Computed values

formula & space group & case & functional & remark & result \\
\hline
ZnF2(s) & P42/mnm & etch reaction ZnF2(s) + CH3COOH(g) → ZnF(CH3COO)(g) + HF(g) & r²SCAN+rVV10 & - & overall reaction energy per atom removed 2.64 eV \\
wurtzite aluminum nitride & P63mc & Ge_Al–C_N complex, charge +1, spin 1/2, about Cs symmetry, nucleus: Al with 3 N at 1.86 to 1.88 Å and 1 C at 2.10 Å, 2.1 Å from the atom with the most spin & HSE06 & the isotropic part lacks core polarization & isotropic ²⁷Al hyperfine coupling a 13.7 MHz; axial ²⁷Al hyperfine coupling b (A∥ = a + 2b) 15.8 MHz \\
monoclinic hafnia & - & N_i–Ti_Hf complex, charge +2, spin 1/2, about C1 symmetry, nucleus: Hf with 7 O at 2.03 to 2.29 Å and 1 N at 2.93 Å, 2.93 Å from the atom with the most spin & HSE06 & - & net spin on the atom (in its Voronoi cell) 0.006 electrons; net p spin on the atom (in its PAW sphere) 0.001 electrons; net d spin on the atom (in its PAW sphere) 0.004 electrons \\
splitting of surface-bound CH3F into surface-bound CH3 and one fluorine adatom on the silicon/titanium-terminated (131) face of C54 TiSi2 (a-axis shortest, c-axis longest) & - & - & r²SCAN+rVV10//rev-vdW-DF2 & the same calculation in rev-vdW-DF2 missed its lab check; a structure isn't fully relaxed & activation barrier from the adsorbed reactant 0.52 eV; energy of the transition state relative to the gas-phase reactant -0.40 eV \\
dinickel silicide & Pnma & Br_i center, most stable site, Br takes a site of Si and pushes that atom out, Br next to 9 Ni and 1 Si, host Si/Ni displaced off the lattice sites & r2SCAN & - & vibrational energy ħω of Br in the fixed host (lowest of three modes) 15 meV; vibrational energy ħω of Br in the fixed host (middle of three modes) 19 meV; vibrational energy ħω of Br in the fixed host (highest of three modes) 25 meV \\
β-silicon nitride & P63/m & Hg_Si center, charge -3, spin 1/2, about Cs symmetry, nucleus: Hg with 3 N at 2.21 to 2.42 Å, part of the defect and with the most spin & DD-PBE0 on HSE06 geometries & this charge is never the stable one; the isotropic part lacks core polarization & isotropic ¹⁹⁹Hg hyperfine coupling a 20089 MHz; axial ¹⁹⁹Hg hyperfine coupling b (A∥ = a + 2b) 131 MHz \\
(-111)-oriented β-ZrF4 surface & - & ligand transfer F* + SOCl2 → Cl* + SOFCl, which hands Cl to a top Zr atom (originally bonded to 6 F), in-plane supercell area: 1.80 nm2 & r²SCAN+rVV10 & not checked against measurements & adsorption energy before reaction (negative if bound) -0.72 eV; reaction energy (from the separated reactants to the separated products) 0.43 eV; reaction energy (from the separated reactants to the adsorbed products, before desorption) 0.69 eV; reaction energy (from the separated reactants to the separated products, in the surface's lowest form found) 0.22 eV \\
interstitial O near the Al2O3/As-terminated In0.5Ga0.5As(001) interface & - & 2.9 Å into the amorphous Al2O3 from interface 1, the upper As-terminated (001) face of In0.5Ga0.5As against Al2O3, bonded to 3 Al at charge -2 & HISS & one site in one model; shallow levels aren't counted; includes a wider rearrangement of the stack; the defect moves or rebonds away from this site & stable charge across the gap of In0.5Ga0.5As -2 e \\
interstitial H near the interface of HfSiO4 on Si(001) & - & 7.9 Å into the Si from interface 2, the lower (001) face of Si against HfSiO4, bonded to 2 Si at charge +1, bonded to 1 Si at charge -1, Fermi level at the VBM of Si, against H2 molecules & HISS & one site in one model; not checked against measurements & formation energy (charge +1) 0.69 eV; formation energy (charge 0) 1.79 eV; formation energy (charge -1) 2.82 eV \\
clean (110)-oriented InAs surface & - & surface In atom (bonded to 3 As, and to C of the adsorbate; 0.1 Å below the adsorbate-free surface's top heavy atom) beside the adsorbed product of the step AlMe3 → AlMe2* + Me*, θ = 0.64 nm⁻² & HSE06 ΔSCF on r²SCAN+rVV10 geometries & its lab check passed, but had no case like this; its calibration, in a metal, may not carry over; the product may have lower forms & core-level In 3d5/2 binding energy (from the vacuum level of the adsorbate-free surface, calibrated to one measured line) 448.72 eV \\
α-cristobalite SiO2(101) with a single-silanol surface concentration of 4.9 × 10¹⁴ cm⁻² & - & reaction O-SnCl3* + H2O → O-SnCl2(OH)* + HCl (co-reactant's ligand exchange; following O-H* + SnCl4 → O-SnCl3* + HCl; the grafted Sn is bonded to one O of the surface), computational cell spanning 1.63 nm^2 & r²SCAN+rVV10 & - & zero-point correction to the activation barrier (from the adsorbed state) -0.13 eV; zero-point correction to the transition-state energy (relative to the separated reactants) 0.00 eV; zero-point correction to the adsorption energy before reaction 0.12 eV; zero-point correction to the reaction energy (from the separated reactants to the separated products) -0.05 eV \\
Ir(111) slab with a p(2×2) array of O adatoms in threefold fcc positions (¼ monolayer) & - & surface Ir atom (bonded to 9 Ir, and to Cl of the adsorbate; 1.2 Å below the adsorbate-free surface's top heavy atom; one of 2 alike) beside reacted GaCl3 (split into Cl2Ga (on Ir) and Cl (on Ir)), θ = 0.98 nm⁻² & r²SCAN on r²SCAN+rVV10 geometries & other products may be lower & Bader charge of Ir (ground state) 0.09 e; Bader charge of Ir (with the core hole, counting its charge) -0.08 e; range of the initial-state Ir 4f7/2 shifts over the like atoms (highest less lowest) 0.13 eV \\
rutile GeO2 & P42/mnm & Sr on Ge's site & r²SCAN with HSE06 band edges & a further charge may be stable & highest stable charge 0.00 e; lowest stable charge -2 e \\
3C-SiC & F-43m & P on Si's site next to a vacancy of Si, 3C polytype, charge 0, spin 3/2, about Cs symmetry, nucleus: Si with 4 C at 1.83 to 1.92 Å, 4.91 Å from the atom with the most spin, mean of 2 alike & HSE06 & the isotropic part lacks core polarization & isotropic ²⁹Si hyperfine coupling a 10.1 MHz; axial ²⁹Si hyperfine coupling b (A∥ = a + 2b) -0.19 MHz \\
Nb interstitial in a-TaB2 & - & inserted into the largest voids, then relaxed, average over sites & r2SCAN & not checked against measurements; a learned potential made the glass & solution energy (against bulk Nb) -0.26 eV \\
amorphous In-Ga-Zn oxide (In:Ga:Zn = 1:3:6) & - & O atom (bonded to 1 Ga and 2 Zn; 2.51 Å from the defect) at an O vacancy holding two H (charge 0; as two H on metals; the missing O was bonded to 2 Ga and 1 Zn; nearest metals Ga at 1.8 Å, Ga at 1.9 Å, Zn at 2.5 Å, Ga at 2.6 Å and Zn at 3.2 Å) & r2SCAN & such values missed their lab check; a learned potential made the glass & quadrupole coupling C_Q of ¹⁷O 4.13 MHz; field-gradient asymmetry η 0.71 \\
oxygen interstitial in melt-quenched amorphous InGaZnO4 (3 K/ps) & - & at a site where it rests at charge 0 as a peroxide ion, with O bonded to In at 2.19 Å, In at 2.22 Å, Zn at 2.26 Å, and O bonded to Ga at 2.10 Å, Zn at 2.11 Å & r2SCAN & a learned potential made the glass; not checked against measurements, and a related check on crystals missed; the RPA puts such levels lower in energy; one site in one model & transition level below conduction band (0/-2) 0.93 eV \\
the intermediate in the aqueous cleavage of the Ti-N bond of Ti(OH)3-NHTi(OH)3 (a cluster model of the oxidised surface of a nitride of Ti) by HF & - & 3 further explicit waters, etchant at 1 mol/L, a path on which the metal first binds the new group; at this point: with the bond whole and a new group other than water on the metal & B3LYP-D4/C-PCM & - & angle between the new bond and the bond to the leaving group 145 degrees \\
amorphous In-Zn oxide (In:Zn = 5:1) & - & In atom (bonded to 6 O at 2.10 to 2.42 Å), defect-free, quenched sample 3 & r2SCAN & such values missed their lab check, which had only other elements; a learned potential made the glass; the sign means little, as η is near 1 & quadrupole coupling C_Q of ¹¹⁵In 107 MHz; field-gradient asymmetry η 0.94 \\
tungsten & Pm-3n & He_i center, at 1 bar He, assuming no compound formation & PBEsol on rescaled r²SCAN geometries & not checked against measurements & log10 of the solubility in He atoms per host atom (100 °C) -79.5; log10 of the solubility in He atoms per host atom (400 °C) -46.6; log10 of the solubility in He atoms per host atom (800 °C) -31.2 \\
hydroxyl-covered β-Ga2O3(010) slab with 5.8 terminal and 5.8 bridging OH per nm² of surface & - & Ga atom (in C4H10Ga; bonded to 2 C, and to 2 O of the surface) of the adsorbed product of the step O-H* + GaEt3 → O-GaEt2* + C2H6, θ = 0.73 nm⁻² & PBEsol ΔSCF on r²SCAN+rVV10 geometries & its lab check passed, but had no case like this; the product may have lower forms & core-level Ga 2p3/2 binding-energy shift (relative to the substrate's own line) -0.41 eV \\
V_P near the interface of a HfO2 layer on the In-terminated InP(001) surface & - & 4.9 Å into the InP from interface 2, the lower cation-terminated (001) face of InP against HfO2, at a site bonded to 4 In & TASK & one site in one model; a metastable level in HSE06; the same calculation in HSE06 missed its lab check & transition level above valence band of InP (+1/0) 0.83 eV; transition level above valence band of InP (0/-1) 0.52 eV \\
niobium nitride & Fm-3m & under (110)[001] shear, all other stress components relaxed & PBEsol & in r2SCAN the structure is unstable, or nearly so, even before it's strained & true shear stress (at 38.5% shear strain) 40.6 GPa; true shear stress (at 42% shear strain) 48.4 GPa; true shear stress (at 45.5% shear strain) 56.5 GPa; true shear stress (at 47.2% shear strain) 59.9 GPa; true shear stress (at 48.1% shear strain) 61.5 GPa \\
indium gallium oxide (amorphous, 2 In per 1 Ga) & - & O atom (bonded to 2 In and 2 Ga; 3.39 Å from the defect) at an O vacancy holding one H (charge +1; as H on metal; the missing O was bonded to 2 In and 1 Ga; nearest metals Ga at 1.9 Å, In at 2.3 Å, In at 2.6 Å, In at 3.2 Å and In at 3.4 Å) & r2SCAN & not checked against measurements; a learned potential made the glass; without the cell's charged background, about 0.2 eV higher per unit of positive charge; with the core hole its sign may differ & initial-state O 1s binding-energy shift (relative to its element's mean in the defect-free film) 0.68 eV; initial-state O 1s binding-energy shift (relative to the same atom without the defect) 0.22 eV \\